Simulation summary

crystal; space group; case; functional; remark; result
orthorhombic ReTa(100); Cmmm, No. 65; 6.3 Å film; r²SCAN+SOC; -; DOS within ~0.2 eV of EF 0.725 states/eV per atom
trigonal AlTi₃N₄(112̄0); P3m1, No. 156; 8.0 Å film; r2SCAN; doubtful: the cell isn't fully relaxed; DOS within ~0.2 eV of EF 0.259 states/eV per atom
titanium digermanide; -; film, in (001) orientation,, about 11 Å thick; PBE; -; DOS within ~0.2 eV of EF 0.721 states/eV per atom
hexagonal NiPdSi(101̄0); P6̄2m, No. 189; 10.7 Å film; r2SCAN; -; DOS within ~0.2 eV of EF 0.322 states/eV per atom
orthorhombic MoWTa(010); Amm2, No. 38; 6.8 Å film; r2SCAN; doubtful; DOS within ~0.2 eV of EF 0.909 states/eV per atom
FeB4; Pnnm; (001) surface, 9.0 Å film; PBE; doubtful; DOS within ~0.2 eV of EF 0.391 states/eV per atom
tetragonal Au₂Sc; I4/mmm, No. 139; -; r2SCAN; -; "DOS within ~0.2 eV of EF 0.343 states/eV per atom; average band velocity magnitude at EF 6.049 10⁵ m/s"
hexagonal hafnium diboride(112̄0); -; 6.3 Å film; r2SCAN; -; DOS within ~0.2 eV of EF 0.341 states/eV per atom
ZrTiFe2H2; Amm2; (010) surface, 9.0 Å film; r2SCAN; doubtful; "DOS within ~0.2 eV of EF 0.495 states/eV per atom; near-EF spin polarization -10.18 %; maximum local spin moment 2.945 Bohr magnetons"
TiMo; Cmmm; -; r2SCAN; -; "DOS within ~0.2 eV of EF 1.159 states/eV per atom; average band velocity magnitude at EF 4.497 10⁵ m/s"
CaF2-type In₂Au(111); -; 7.7 Å film; LDA; -; DOS within ~0.2 eV of EF 0.474 states/eV per atom
monoclinic MoTiSi₂(010); P2₁/m, No. 11; 9.9 Å film; vdW-DF-cx; -; DOS within ~0.2 eV of EF 0.666 states/eV per atom
inverse Heusler NiFe₂Si(110); -; 5.9 Å film; PBE; -; "DOS within ~0.2 eV of EF 0.740 states/eV per atom; near-EF spin polarization -25.19 %; maximum local spin moment 2.953 Bohr magnetons"
K2NiF4-type VSr₂O₄(001); -; 6.4 Å film; revPBE; -; "DOS within ~0.2 eV of EF 0.429 states/eV per atom; near-EF spin polarization 87.14 %; maximum local spin moment 0.770 Bohr magnetons"
orthorhombic Sn₂TiZr(100); Pmn2₁, No. 31; 8.5 Å film; r2SCAN; -; DOS within ~0.2 eV of EF 0.709 states/eV per atom
collapsed tetragonal Ca122(100); -; 7.9 Å film; LDA; doubtful; DOS within ~0.2 eV of EF 1.095 states/eV per atom